Computed values

Calculations on orthorhombic Sr$_{2}$BaAs$_{4}$ (Fdd2) with r2SCAN+rVV10 and r2SCAN yield a stiffness coefficient c$_{44}$ of 21.7 GPa, a stiffness coefficient c$_{55}$ of 20.3 GPa and a stiffness coefficient c$_{66}$ of 27.8 GPa. With r²SCAN, we obtain for monoclinic SiO$_{2}$ (silica) (Cc) a stiffness coefficient c$_{11}$ of 62.2 GPa, a stiffness coefficient c$_{12}$ of 8.7 GPa, a stiffness coefficient c$_{13}$ of 17.8 GPa, a stiffness coefficient c$_{22}$ of 64.0 GPa, a stiffness coefficient c$_{23}$ of -15.3 GPa and a stiffness coefficient c$_{33}$ of 63.7 GPa.